First-principles data

| Crystal | Case | Method | Remark | Result |
|---|---|---|---|---|
| As dopant on the N sublattice at the (21-30)-plane 180° domain wall in wurtzite AlN | IDB* structure, kink-kink separation 2.5 cells, kink-mediated wall motion using the existing kinks, defect charge state q = 0, areal density 1/(82 Å²) on the wall | r²SCAN+rVV10 | not checked against measurements; a deeper place may be missing | domain-wall binding energy of the defect (positive = bound) 0.069 eV |
| Si_Al–C_N complex at the 180° domain wall lying in the (11-20) plane of wurtzite AlN | armchair IDB, q = 0, defect sites (0.333, 0.667, 0) and (-0.333, 0.333, 0) in the nonpolar reference cell, 1 complex per 107 Å² of boundary | r²SCAN on r²SCAN+rVV10 geometries | not checked against measurements | domain-wall binding energy of the defect (positive = bound) 0.039 eV; energy difference between the two domains (absolute value) 0.000 eV |
| La dopant on the Ga sublattice at the (10-10)-plane 180° domain wall in wurtzite GaN | zigzag inversion domain wall IDB*, defect charge 0, one defect in every 99 Å² of wall plane | HSE06 on r²SCAN+rVV10 geometries | not checked against measurements | domain-wall binding energy of the defect (positive = bound) 0.131 eV; energy difference between the two domains (absolute value) 0.000 eV |
| Mg dopant on the Al sublattice at the (21-30)-plane 180° domain wall in wurtzite AlN | IDB* kinked at intervals of 2½ cells, wall step carried by those kinks, +4% equibiaxial strain normal to P, charge -1, areal defect density on the wall of 1 per 83 Å² | r²SCAN+rVV10 | not checked against measurements; uncorrected for its images' field, which can attract the wall | domain-wall binding energy of the defect (positive = bound) 0.124 eV; energy difference between the two domains (absolute value) 0.000 eV |
| Sc_Al–O_N complex at the 180° domain wall lying in the (10-10) plane of wurtzite AlN | m-plane IDB*, defect in the +1 charge state at (0.333, 0.667, 0) + (-0.333, 0.333, 0), nonpolar parent setting, areal density 1/(185 Å²) | LDA on r²SCAN+rVV10 geometries | not checked against measurements; uncorrected for its images' field, which can attract the wall | domain-wall binding energy of the defect (positive = bound) 0.237 eV; energy difference between the two domains (absolute value) 0.000 eV |
| Hf in place of Zr at the 180° domain wall on (110) in polar orthorhombic (Pca21) Hf0.5Zr0.5O2 | with the tetragonal pattern reversed and the polar layers in register, cations ordered in planes that alternate along c, charge 0, defect at (0, 0.5, 0.5) of the non-polar parent's cell, one defect per 74 Å² of wall | r²SCAN on r²SCAN+rVV10 geometries | not checked against measurements | domain-wall binding energy of the defect (positive = bound) 0.007 eV; energy difference between the two domains (absolute value) 0.001 eV |
| lanthanum substituted on the hafnium site at the 180° domain wall on (100) in ferroelectric Pca2_1 Hf0.5Zr0.5O2 | tetragonal motif maintained, polar layers lined up, layer-by-layer cation alternation along the c axis, -1 charge state, defect at x = 0, y = 0, z = 0 of the nonpolar parent cell, 1 defect per 51 Å² of domain wall | PBEsol on r²SCAN+rVV10 geometries | not checked against measurements; the fixed cell favours places midway through a step; uncorrected for its images' field, which can attract the wall | domain-wall binding energy of the defect (positive = bound) 0.068 eV |
| Al_Hf–V_O pair at the 180° domain wall lying in the (100) plane of the polar o-phase (Pca2₁) of HfO2 | wall: tetragonal pattern retained and polar layers in register, charge: +1, defect positions: (0, 0, 0) and (0.25, -0.25, 0.25) in nonpolar parent cell, site: O (CN 3), wall area per complex: 51 Å² | r²SCAN+rVV10 | not checked against measurements; the wall slides freely from some places; the fixed cell favours places midway through a step; uncorrected for its images' field, which can attract the wall | domain-wall binding energy of the defect (positive = bound) 0.254 eV |
| O in place of N at the 180° domain wall on (11-20) in wurtzite AlN | the armchair inversion boundary, charge +1, one defect per 107 Å² of wall | LDA on r²SCAN+rVV10 geometries | not checked against measurements; uncorrected for its images' field, which can attract the wall | domain-wall binding energy of the defect (positive = bound) 0.110 eV; energy difference between the two domains (absolute value) 0.000 eV |
| hydrogen substituted on the oxygen site at the 180° domain wall on (010) in ferroelectric Pca2_1 Hf0.5Zr0.5O2 | with the tetragonal pattern reversed and the polar layers in register, which is locally Pbca, cations ordered in planes that alternate along c, charge +1, defect at (0.25, 0.75, 0.25) of the non-polar parent's cell, 3-fold O site, one defect per 53 Å² of wall | r²SCAN+rVV10 | not checked against measurements; uncorrected for its images' field, which can attract the wall | domain-wall binding energy of the defect (positive = bound) 0.003 eV; energy difference between the two domains (absolute value) 0.000 eV |
| Y_Hf–V_O pair at the 180° domain wall lying in the (100) plane of the polar o-phase (Pca2₁) of HfO2 | wall: tetragonal pattern retained and polar layers in register, charge: +1, defect positions: (0, 0, 0) and (0.25, -0.25, -0.25) in nonpolar parent cell, site: O (CN 3), wall area per complex: 51 Å² | HSE06 on r²SCAN+rVV10 geometries | not checked against measurements; the wall slides freely from some places; the fixed cell favours places midway through a step; the wall is held partway through a step, so it depends on the defects' spacing; uncorrected for its images' field, which can attract the wall | domain-wall binding energy of the defect (positive = bound) 0.373 eV |
| Al in place of Hf paired with a vacancy of O at the head-to-tail 90° domain wall on (011) in polar orthorhombic (Pca21) Hf0.5Zr0.5O2 | a twin that exchanges b and c, by the operation (a,c,b), cations ordered in planes that alternate along a, charge +1, defect at (0, 0, 0) and (0.25, -0.25, -0.25) of the non-polar parent's cell, 3-fold O site, one defect per 75 Å² of wall | r²SCAN+rVV10 | not checked against measurements; the periodic cell distorts the wall's potential step; the wall slides freely from some places; uncorrected for its images' field, which can attract the wall | domain-wall binding energy of the defect (positive = bound) 0.777 eV |